HgPtO₂ [P2₁/c], under uniaxial strain of +2% in the [010] direction
functional: GGA-PBEsol
largest O–ligand distance in the first coordination shell: 2.149 Å
mean lateral strain ε_lat: -0.798 %

AlGaO₃ [Cm], biaxially strained by -2% in the (001) plane
functional: GGA-PBEsol
largest O–ligand distance in the first coordination shell: 2.050 Å
lattice strain Δd/d_0 of the (001) planes: 1.318 %